Simulation summary

## CCl2F3I (Cmce), +1.2% axial strain in the [001] direction
SOGGA11-X results
theoretical band gap: 5.29 eV

## NaAgCdSeS (P3m1), -1.5% axial strain in the [1-100] direction
r2SCAN meta-GGA results
remark: doubtful: the gap is so narrow that the bands may be crossed or inverted
theoretical band gap: 0.14 eV

## orthorhombic ZnSiN2 (Pna21), +5.4% shear strain between [100] and [010]
DFT (PBEsol) results
theoretical band gap: 3.35 eV

## Zr4S5Te3 (Pm), in the Pt4S5Te3 lattice
MS-PBEl results
theoretical band gap: 0.00 eV

## BAlN2 (Pca21)
r2SCAN meta-GGA results
theoretical band gap: 5.29 eV

## Cu4I3Cl (P-43m), -1.5% biaxial strain in the (001) plane
B3PW91 results
remark: doubtful: differences from other cells or methods may come from unequal k-meshes, smearings or other settings
theoretical band gap: 2.60 eV

## VHfTaO6 (P42nm)
HSE06 hybrid DFT results
theoretical band gap: 2.90 eV

## C3H3N7S3 (P-1)
r²SCAN+rVV10 results
theoretical band gap: 0.93 eV

## BaLaMnO4 (I4mm)
MS-PBEl results
theoretical band gap: 0.00 eV

## TaNi3Si2 (C2/m)
HSE06 hybrid DFT results
theoretical band gap: 0.00 eV

## WN (tungsten mononitride) (Pnma)
r2SCAN meta-GGA results
theoretical band gap: 0.00 eV

## Ga4SbAs3 (Pm)
r²SCAN50 results
theoretical band gap: 2.66 eV
expt.: GaAs0.75Sb0.25 (alloy, F-43m): band gap 1.08 eV (film, 300 K, photoemission)